Simulation summary

r2SCAN+rVV10 gives Y$_4$SbSe$_3$ (I4/mmm, tetragonal) a mean Bader basin volume (Y) of 16.3 Å³, a mean Bader basin volume (Sb) of 39.0 Å³ and a mean Bader basin volume (Se) of 32.4 Å³.
r²SCAN gives NiPtZn$_2$ (Fm$\bar{3}$m, cubic) a mean Bader basin volume (Ni) of 11.9 Å³, a mean Bader basin volume (Pt) of 19.1 Å³ and a mean Bader basin volume (Zn) of 10.5 Å³.